Simulation summary

* zircon-type LuVO4 in I41/amd, Y substituting for Lu, 1 in 6: PBEsol+DMFT maximum dynamically screened moment of a d shell in the paramagnetic state 0.059 μ_B, max. instantaneous d moment 1.476 μ_B
* In3Se4 in R-3m, point defect Pd_In (3-fold site), substitution level 1/12: PBEsol+DMFT maximum dynamically screened moment of a d shell in the paramagnetic state 0.198 μ_B, max. instantaneous d moment 0.929 μ_B
* Co4IrTi in F-43m, point defect Nb_Ti, Nb doping level: 12.5%: PBEsol+DMFT maximum dynamically screened moment of a d shell in the paramagnetic state 0.604 μ_B, max. instantaneous d moment 1.736 μ_B
* BaCuK2N6O12 in Fmmm, neutral point defect V_K, 44 atoms/cell: PBEsol+DMFT maximum dynamically screened moment of a d shell in the paramagnetic state 0.164 μ_B, max. instantaneous d moment 0.520 μ_B
* Fe9Ge in C2/m: PBEsol+DMFT maximum dynamically screened moment of a d shell in the paramagnetic state 2.242 μ_B, max. instantaneous d moment 2.562 μ_B
* SSeTi in Cmc21: PBEsol+DMFT maximum dynamically screened moment of a d shell in the paramagnetic state 0.037 μ_B, max. instantaneous d moment 1.458 μ_B, mass enhancement m*/m 1.093
* D03 Fe3Ga in Fm-3m, point defect Si_Fe (next to 8 Fe), Si doping level: 4.17%: PBEsol+DMFT maximum dynamically screened moment of a d shell in the paramagnetic state 2.266 μ_B, max. instantaneous d moment 2.571 μ_B
* Fe2GaNi in I4/mmm, point defect Si_Ga, substitution level 1/9: PBEsol+DMFT maximum dynamically screened moment of a d shell in the paramagnetic state 1.736 μ_B, max. instantaneous d moment 2.297 μ_B
* Ru2PO5 in I41/amd: PBEsol+DMFT maximum dynamically screened moment of a d shell in the paramagnetic state 0.062 μ_B, max. instantaneous d moment 1.101 μ_B, mass enhancement m*/m 1.255
* AuCrPt6 in P4/mmm, neutral point defect V_Cr, 32 atoms/cell: PBEsol+DMFT maximum dynamically screened moment of a d shell in the paramagnetic state 3.474 μ_B, max. instantaneous d moment 3.720 μ_B
* (001)-oriented Se2Ti surface in Fd-3m, t_film = 5.0 Å: PBEsol+DMFT maximum dynamically screened moment of a d shell in the paramagnetic state 0.000 μ_B, max. instantaneous d moment 1.485 μ_B
* (010)-oriented AlNi2Pt3 surface in Cmmm, t_film = 11.6 Å: PBEsol+DMFT maximum dynamically screened moment of a d shell in the paramagnetic state 0.718 μ_B, max. instantaneous d moment 1.062 μ_B, mass enhancement m*/m 2.040